Task: estimate the PBEsol on r²SCAN geometries result for an extra Be atom in amorphous Mo2C (relaxed from the largest voids, mean over sites) (remark: the same calculation in r2SCAN missed its lab check; a learned potential made the glass; single hops understate the barrier to diffusion).
Answer: lowest single-hop migration barrier 1.47 eV and E$_{sol}$(TS) of the lowest-barrier hop, ref. bulk Be 1.18 eV

Q: What does optB86b-vdW on r²SCAN geometries give for dissolved Y in WC in P-6m2 (rich limits set by the pure elements or spontaneous vacancies, ignoring other compounds) (remark: the same calculation in r2SCAN missed its lab check; may not be converged with the cell's size; this route is in doubt)?
A: The W-rich equilibrium activation enthalpy of diffusion via V_W, with its most stable site as the zero of energy is 9.44 eV and the equilibrium activation energy for diffusion by the W vacancy mechanism, relative to its most stable site (C-rich limit) is 8.95 eV.

Q: What does DFT (r2SCAN) give for t-Hf$_{0.25}$Zr$_{0.75}$O$_2$:Sc (P42/nmc) with 12.5% Sc on the cation sublattice and 3.12% charge-compensating V_O on the O sublattice (zero pressure, one Zr$_{21}$Hf$_7$Sc$_4$O$_{62}$ SQS) (remark: the same calculation in r2SCAN+rVV10 missed its lab check)?
A: The relative energy with respect to the ferroelectric Pca2_1 phase is 4.4 meV per formula unit.

Q: What does optB88-vdW on rev-vdW-DF2 geometries give for an ordered monolayer of the carboxylic acid C12H24O3 (R-COOH → RCOO* + H*, R = 11-hydroxyundecyl, H* on a surface anion) on clean AlN(10$\bar{1}$0) (surface density 4.32 molecules per nm², 2 in each cell) (remark: this kind of calculation missed its lab check; such changes were mostly too negative)?
A: The coating-induced vacuum level shift without band bending is -0.46 eV.

Q: What does HSE06-D3(BJ)//r²SCAN+rVV10 with a ωB97M-V cluster correction give for the etch step (*Si)2(*SiH)SiI + I2(g) → (*Si)(*SiH)SiI2 + *SiI (I2 breaking the Si-Si back bond) on Si(100)-(2×1), with one H on each dimer atom (1.18 nm² cell) (remark: r2SCAN+rVV10 missed its lab check on barriers; a lower path may exist)?
A: The ΔE‡ relative to the adsorbed reactants is 1.68 eV, the E$_{TS}$ (relative to separated reactants) is 1.23 eV, the back-reaction barrier is 0.95 eV and the overall E$_a$ (max. rise from any state to a later state) is 1.68 eV.

Task: estimate the rev-vdW-DF2 result for the reaction Ru(CH3)Cp(CO)2* → Ru(CH2)Cp(CO)2* + H* on Ru(0001) precovered with 6.3 CH3 per nm² (slab area 1.59 × 10⁻¹⁴ cm² per cell) (remark: this method missed its lab check on clean surfaces' barriers; the layer rearranges into a higher form than its reference, and a lower one may exist; the barrier may be too high, as the path starts above the reactants' lowest state; the search may have missed a lower arrangement of the layer).
Answer: E$_{TS}$ − E$_{IS}$, with the adsorbed reactant as initial state 0.64 eV

Q: What does HSE06 on r²SCAN geometries give for an O atom (bonded to 2 Ga and 1 Zn; 3.32 Å from the defect) at an O vacancy holding two H (charge 0; as two H on metals; the missing O was bonded to 1 Ga and 2 Zn; nearest metals Ga at 1.8 Å, Zn at 2.0 Å, Zn at 2.1 Å, Zn at 2.8 Å and Zn at 3.7 Å) in a-Ga-Zn-O (cation ratio Ga:Zn = 1:1) (remark: such values missed their lab check; a learned potential made the glass)?
A: The nuclear quadrupole coupling constant C_Q of ¹⁷O is -4.62 MHz.

Q: What does rev-vdW-DF2 give for NiCp2 adsorbed on TiN(111), with a full layer of NH in the places of the next N (molecularly adsorbed at 1.08 per nm²) (remark: not checked against measurements; an idealized termination)?
A: The binding energy to the surface (negative if bound) is -0.50 eV.

Task: estimate the hybrid DFT (HSE06) result for a Si dangling bond (backed by two Si and one O) near the interface of Al-doped HfO2/SiO2 on Si(001) (0.4 Å into the Si from interface 4, the lower (001) face of Si against SiO2, total charge 0, reaction: Si• + H2 → Si-H + H) (remark: one path at one site in one model; an end point may not be fully relaxed; this method missed its lab check).
Answer: ΔE$_{rxn}$ (separated reactants → separated products) 0.88 eV

Task: estimate the PBE0-D3(BJ) on r²SCAN+rVV10 geometries result for the reaction Si-H + HBr → Si-Br + H2 of one molecule with one Si-H bond in hydrogenated amorphous silicon (a-Si:H) containing 10% hydrogen (H$_{12}$Si$_{108}$ supercell) (for the bond that gave the lowest TS in the search) (remark: barely checked against measurements; a learned potential made the glass; probably about 0.2 eV too low, to judge by coupled cluster on molecules; the molecule may have easier ways to react; a higher saddle may lie on the way).
Answer: reaction barrier measured from the molecule's most stable state beside the bond 0.18 eV

Task: estimate the hybrid DFT (HSE06) result for a defect pair of the F interstitial and a Zn-for-Ga substitution in alpha-gallium mononitride (charge -1, spin 1/2, about Cs symmetry, nucleus: Ga with 4 N at 1.94 to 1.95 Å, 4.14 Å from the atom with the most spin, mean of 2 alike) (remark: the isotropic part lacks core polarization).
Answer: ⁶⁹Ga isotropic hyperfine coupling -3.41 MHz and b(⁶⁹Ga) (axial hf term, A∥ = a + 2b) 1.56 MHz

Task: estimate the HISS result for a Si vacancy near the interface of SiO2 on Si0.75Ge0.25(001) strained to Si (5.0 Å into the Si0.75Ge0.25 from interface 1, at a site bonded to 1 Ge + 3 Si, Fermi level at the VBM of Si0.75Ge0.25, against Si) (remark: one site in one model; a nearby site is lower; a lower state of another sort isn't counted; not converged with the cell's size; not checked against measurements).
Answer: formation energy (q = 0) 4.16 eV